First-principles data

rock-salt ZrN (space group Fm-3m) by optB86b-vdW → density of states within about 0.2 eV of the Fermi level 0.336 states/eV per atom, mean Fermi velocity 10.12 10⁵ m/s
BaPb (space group Cmcm, orthorhombic), (0 1 0) face, slab thickness = 19.4 Å by PW91 → density of states within about 0.2 eV of the Fermi level 0.395 states/eV per atom
PtNiSi (space group F-43m, cubic), (1 1 0) face, slab thickness = 9.7 Å by DFT-LDA → density of states within about 0.2 eV of the Fermi level 0.429 states/eV per atom
ScCoSi (space group Pnma, orthorhombic), (0 1 0) face, slab thickness = 3.9 Å by DFT-LDA → density of states within about 0.2 eV of the Fermi level 0.929 states/eV per atom
body-centered tetragonal indium metal by r2SCAN+D4 → density of states within about 0.2 eV of the Fermi level 0.462 states/eV per atom, mean Fermi velocity 15.35 10⁵ m/s
Zr2Ti3N5 (space group C2/m), (100) surface, 4.5 Å film by GGA-PBE → density of states within about 0.2 eV of the Fermi level 0.485 states/eV per atom
marcasite-type copper diselenide, (0 1 0) face, slab thickness = 6.1 Å by GGA-PBE → density of states within about 0.2 eV of the Fermi level 0.517 states/eV per atom
Fe2PtNi (space group Pmmm), (110) surface, 8.5 Å film by WC → density of states within about 0.2 eV of the Fermi level 0.873 states/eV per atom, spin polarisation near the Fermi level -55.81 %, largest spin moment on one atom 2.853 μB